First-principles data

## Cu2CsCl3 [Cmcm, No. 63]
revTPSS results
remark: doubtful: it includes the strain energy of another functional's geometry
ΔHf: -0.9 eV per atom

## wolframite-type ScTaO4 [P2/c]
r2SCAN+D3(BJ) results
ΔHf: -3.5 eV per atom